[WC] LiLuS2 (P-3m1): ΔE_f = -1.85 eV atom⁻¹
[r2SCAN+D3(BJ)] BaAgO2 (Cmcm): ΔE_f = -1.47 eV atom⁻¹
[HSE] ZrNbCGe (P-3m1): ΔE_f = -0.80 eV atom⁻¹
[PET-OMat-S (machine-learned potential)] CuAu2InSb2 (P-4m2): ΔE_f = 0.01 eV atom⁻¹